Computed values

Formula	Symmetry	Functional	Result	experimental value
Ta3P	I-4	DFT-r2SCAN	theoretical density 14.67 g/cc; energy relative to the most stable decomposition products 23 meV/atom; cohesive energy 7.46 eV atom⁻¹; density of states at the Fermi level 0.53 per eV per atom	Ta3P (P42/n): density = 14.746 g/cm³ (X-ray)
Ti3Zn	Pm-3m	DFT-r2SCAN	theoretical density 5.38 g/cc; energy relative to the most stable decomposition products 22 meV/atom; cohesive energy 3.99 eV atom⁻¹; density of states at the Fermi level 0.91 per eV per atom	-
VWB3	Cmcm	DFT-r2SCAN	theoretical density 10.04 g/cc; energy relative to the most stable decomposition products 23 meV/atom; cohesive energy 6.84 eV atom⁻¹; density of states at the Fermi level 0.36 per eV per atom	-
LaY2BiTa2O12	P2/c	DFT-r2SCAN	theoretical density 7.61 g/cc; energy relative to the most stable decomposition products 26 meV/atom; cohesive energy 6.66 eV atom⁻¹	-
zinc sulfide	Pbam	DFT-r2SCAN	theoretical density 4.05 g/cc; energy relative to the most stable decomposition products 30 meV/atom; cohesive energy 3.16 eV atom⁻¹	ZnS (phase not stated): density = 4.079 g/cm³ (300 K), cohesive energy = 3.16 eV per atom
Zr6Re6AlSi5	P-62m	DFT-PBEsol	theoretical density 10.63 g/cc; energy relative to the most stable decomposition products 30 meV/atom; density of states at the Fermi level 0.46 per eV per atom	-
Ca4Bi2O9	P-3c1	DFT-r2SCAN	theoretical density 5.53 g/cc; energy relative to the most stable decomposition products 7 meV/atom; cohesive energy 4.82 eV atom⁻¹	-
Re6ZnAl2	I4/mmm	DFT-r2SCAN	theoretical density 16.06 g/cc; cohesive energy 6.06 eV atom⁻¹; density of states at the Fermi level 0.46 per eV per atom	-
Hf2Ti3ZnB8	R-3m	DFT-PBEsol	theoretical density 7.64 g/cc; energy relative to the most stable decomposition products 42 meV/atom; density of states at the Fermi level 0.19 per eV per atom	-
BiScHf2O8	P2	DFT-PBEsol	theoretical density 8.31 g/cc; energy relative to the most stable decomposition products 44 meV/atom	-
Zr4Ta5Os2Al	Amm2	DFT-r2SCAN	theoretical density 12.21 g/cc; energy relative to the most stable decomposition products 17 meV/atom; cohesive energy 7.22 eV atom⁻¹; density of states at the Fermi level 0.54 per eV per atom	-